Simulation summary

Formula; Symmetry; Case; Functional; Result
BaSrCd2Sb4; P4/nmm; 2 + 2 superlattice; PET-OMAD-S (machine-learned potential); volume 29.6 Å³/atom
orthorhombic CrMnP2; Pmn21; -; HSE12; calculated band gap 0.00 eV
rhombohedral AgInSeTe; R3m; -; LDA; density of states within about 0.4 eV of the Fermi level 0.293 states/eV per atom
tetragonal LaYMgAl; P4mm; -; LDA; calculated band gap 0.00 eV